crystal; symmetry; case; theory; result
Li3PrBi2; P-3m1; -; PBEsol+SOC; "mean density of states in a window of roughly ±0.2 eV centred on E_F 1.400 states/eV per atom; max. atomic spin moment m_s 2.012 μB; maximum absolute m_orb over all atomic sites 1.835 μB"
tetragonal Cd₂Fe₃Ti; P4/mmm; at the lattice parameters of TiFe₃Al₂; BLYP; "mean density of states in a window of roughly ±0.2 eV centred on E_F 0.820 states/eV per atom; spin polarization near the Fermi level -43.38 %; max. atomic spin moment m_s 1.937 μB"
tetragonal VMo₂Si₂; P4/mbm; at the lattice parameters of Ti₂VSi₂; r²SCAN; mean density of states in a window of roughly ±0.2 eV centred on E_F 0.799 states/eV per atom
Ni2CuSn; Ama2; at 4 GPa; LDA; mean density of states in a window of roughly ±0.2 eV centred on E_F 0.580 states/eV per atom
CuAg5; Cmmm; -; SG4; mean density of states in a window of roughly ±0.2 eV centred on E_F 0.293 states/eV per atom
rutile WO₂; -; (100) in-plane biaxial strain of +1%; GGA-PBEsol; "mean density of states in a window of roughly ±0.2 eV centred on E_F 0.307 states/eV per atom; strain energy E_s 2.368 meV/atom; ⟨σ_∥⟩ (tension positive) 3.638 GPa"
cubic ZnCuCoTi; F4̄3m; -; r²SCAN; "mean density of states in a window of roughly ±0.2 eV centred on E_F 0.500 states/eV per atom; mean magnitude of the group velocity on the Fermi surface 3.548 10⁵ m/s; spin polarization near the Fermi level 15.21 %; Voigt–Reuss–Hill shear modulus 69.27 GPa; E_Hill 179.8 GPa; c11 190.5 GPa"
hexagonal AlPd₂Y; P6₃/mmc; biaxially strained by +2% in the (0001) plane, cell otherwise fixed; GGA-PBEsol; "mean density of states in a window of roughly ±0.2 eV centred on E_F 0.566 states/eV per atom; strain energy E_s 12.16 meV/atom; ⟨σ_∥⟩ (tension positive) 5.125 GPa"